Computed values

CoNi3Si8 [Pmmm], Sb substituting for Si (next to 4 Ni), 1 in 16 | DFT (PBEsol) | DOS within ~0.4 eV of EF 0.257 states/eV per atom
RuTi2Sr3O9 [P-3m1] | r2SCAN meta-GGA | DOS within ~0.4 eV of EF 0.151 states/eV per atom | spin polarization near EF -98.11 % | arithmetic mean of the Voigt and Reuss shear moduli 108.0 GPa | polycrystalline Young's modulus (Hill) 272.8 GPa | elastic stiffness c11 332.1 GPa | elastic stiffness c12 119.0 GPa
AlInAsSb [P3m1], Te_Sb center, 1 of 9 replaced | DFT-LDA (remark: doubtful) | DOS within ~0.4 eV of EF 0.134 states/eV per atom
C38-type AlMnGe, Mg_Mn center, doped with 25% magnesium | DFT (PBEsol) | DOS within ~0.4 eV of EF 0.504 states/eV per atom | spin polarization near EF -24.39 % | total magnetization of the cell 5.523 Bohr magnetons | largest atomic spin magnetic moment 1.980 Bohr magnetons
TiHfSe2Te2 [P3m1], neutral Ti_Hf center, 24-atom simulation cell | PBE+D3(BJ) (remark: doubtful) | DOS within ~0.4 eV of EF 0.362 states/eV per atom
NiCoSi4 [R-3m], In_Si center (10-fold site), 1 of 16 replaced | DFT-LDA | DOS within ~0.4 eV of EF 0.226 states/eV per atom
TiHfH4 [R-3m] | DFT (PBEsol) | DOS within ~0.4 eV of EF 0.388 states/eV per atom
Ga4TiHf [I-4m2], Si_Ga center (next to 6 Ga, 2 Hf and 4 Ti), 1 of 16 replaced | DFT (PBEsol) | DOS within ~0.4 eV of EF 0.389 states/eV per atom
InBNSb [P3m1], at a (0001) biaxial strain of -1.2%, indices referred to the ordered structure's axes | r2SCAN meta-GGA | DOS within ~0.4 eV of EF 0.120 states/eV per atom
HfTaCN [R3m], neutral N vacancy, 28-atom cell | DFT (PBEsol) | DOS within ~0.4 eV of EF 0.318 states/eV per atom
Ti2HfN3 [Immm] | r2SCAN+rVV10 | DOS within ~0.4 eV of EF 0.408 states/eV per atom
Ga6N3P2As [P3m1] | r2SCAN+D3(BJ) | DOS within ~0.4 eV of EF 0.053 states/eV per atom